Computed values

| Crystal | Symmetry | Case | Functional | Remark | Result |
|---|---|---|---|---|---|
| wurtzite ZnO | P63mc | B at the Zn position | r2SCAN with HSE06 band edges | further charges may be stable | (0/1+) CTL above the VBM 2.49 eV |
| ordered Hf0.75Ti0.25O2 | P-1, triclinic | point defect V_Hf, Wyck. 2i, x/a = 0.22, y/b = 0.29, z/c = 0.48 | r2SCAN with HSE06 band edges | - | (1-/0) CTL above the VBM 1.35 eV; (1-/0) CTL below the CBM 3.24 eV |